DFT results

compound & symmetry & case & theory & result \\
\hline
CrRh2S4 & Fd-3m & - & PET-OMat-S (machine-learned potential) & volume 17.9 Å³ per atom \\
IrCo3Ni & Imm2 & -2% biaxial strain in the (010) plane & PBEsol & net magnetization 0.00 Bohr magnetons per atom \\